First-principles data

BLYP predicts that Au3InSb2 in Cmcm (-1% uniaxial strain along [100]) has a density of states within about 0.4 eV of the Fermi level of 0.378 states/eV per atom.

HSE06 hybrid DFT predicts that NiAgCu6 in #25 (biaxial ε∥ = +1%, (010) plane) has a volume of 12.7 Å³ per atom.

vdW-DF3-opt1 gives ScRh4Ga3 in #166 a density of states within about 0.2 eV of the Fermi level of 0.318 states/eV per atom.

DFT (PBEsol) gives FePt2Ni in #123 (biaxial ε∥ = +1.5%, (001) plane) a net moment of 1.18 μB per atom.

TASK gives CdI2-type hafnium disulfide (uniaxial [0001] strain of -1%) a hole mass (harmonic mean over directions) of 0.909 m_e.

SevenNet-l3i5 (machine-learned potential) gives KAgGaBO4 in #82 a lowest optical phonon at the zone centre (negative if imaginary) of 67.61 cm⁻¹.

DFT (PBEsol) predicts that Ta4Co3Ir3Al6 in C2 has a net moment of 0.14 μB per atom.

rev-vdW-DF2 gives Mo2TiSe3Te3 in #8 a volume of 23.5 Å³ per atom.

r2SCAN meta-GGA predicts that CaMgTa4O10 in #38 has a density of 6.605 g/cm³, a mean distance to the nearest neighbour of 1.926 Å, a lattice constant a of 11.54 Å, a lattice constant b of 3.903 Å, a lattice constant c of 10.58 Å and a mean distance from the Ta site to its first shell of neighbours of 1.771 Å.

r2SCAN meta-GGA predicts that Y2MnZrS6 in #146 has a calculated band gap of 1.69 eV.

r2SCAN meta-GGA gives Mg3RuPd2InPb2 in #38 (at the lattice parameters of Mg3RuPd2InGe2) a mean distance to the nearest neighbour of 2.679 Å and a mean distance from the Pb site to its 4 nearest neighbours of 2.659 Å.

DFT (PBEsol) predicts that MnFe3 in #51 has a lattice constant a of 3.923 Å, a lattice constant b of 3.950 Å, a lattice constant c of 5.557 Å, a density of 8.580 g/cm³, a mean distance to the nearest neighbour of 2.385 Å and a shortest distance from Mn to its first shell of neighbours of 2.356 Å.

r2SCAN+SOC gives HfAu4 in #87 (remark: doubtful: it includes the strain energy of another functional's geometry) an energy of formation of -0.44 eV per atom.

DFT (PBEsol) gives VCoGe in #186 a lowest optical phonon at the zone centre (negative if imaginary) of 128.9 cm⁻¹.

DFT-LDA gives AgCu2O4 in #74 (biaxial ε∥ = -1.5%, (010) plane) a density of states within about 0.4 eV of the Fermi level of 0.477 states/eV per atom.

PET-OMat-S (machine-learned potential) gives NaCaTlSn in #216 a bulk modulus of 28 GPa.